DFT results

At the scattering in proportion to the density of states in r²SCAN with spin-orbit coupling level, MgHg₂Se₃ (Imm2) (temperature: 300, doping: 20) shows a Seebeck coefficient at 300 K and a hole concentration of 10²⁰ cm⁻³ (scattering rate proportional to the DOS) of 70 uV/K.
At the r2SCAN meta-GGA level, ordered Ba₀.₂Sr₀.₄Ca₀.₄F₂ (R3̄m) shows a net magnetic moment μ of 0.00 μ_B/atom.
At the r²SCAN, against HSE06's band edges level, a substitutional Pb impurity at the Ti site in Ti₃SnO₈ (Immm) shows an acceptor charge transition level referenced to the VBM of 2.76 eV and a depth ΔE of the deepest defect level from the closer of Ec and Ev of 0.62 eV.
At the HSE06 hybrid DFT level, CN (R3̄m) shows a calculated energy gap of 3.02 eV.
At the r2SCAN meta-GGA level, a neutral missing Ni atom in ZrNiHg (Cmcm) (at the Ni-rich extreme) shows an E_f of 1.60 eV.
At the r²SCAN+U level, the (011) surface of Cu2Mn(AsO4)2 (P-1) shows a surface energy γ of 0.42 J/m2.
At the r²SCAN+rVV10 level, a (0 1 0)-oriented Ag₂PbHgTe₃S surface (Cm) shows a work function Φ of 4.75 eV.
At the r2SCAN meta-GGA level, Ba₈ZrW₁₆O₅₁(TeO₃)₇ (Cm) shows a D_calc of 6.60 g cm⁻³, a ΔE vs. competing phases of 11 meV atom⁻¹ and a cohesive energy (E_coh) of 5.91 eV/atom.
At the r²SCAN+rVV10 level, a (1 0 3)-oriented ordered BeTe₀.₅Se₀.₅ surface (I4̄2d) shows a surface energy γ of 0.80 J/m2.
At the r2SCAN meta-GGA level, YGe₃ (Pmma) shows a heat of formation of -0.27 eV/atom.
According to r2SCAN meta-GGA, a (101̄1)-oriented Zr₈Ga₄CN₃ surface (P3̄m1) has a surface energy γ of 1.75 J/m2.
At the r2SCAN meta-GGA level, TiAs₂ (Pnnm) shows a net magnetic moment μ of 0.00 μ_B/atom.